{"formula": "Si: the Si(001) surface with 2 N, 1 O and 1 H added, and 1 Si removed, structure 1cb5df", "xc": "PBEsol", "energy from the start [eV]": -1.04}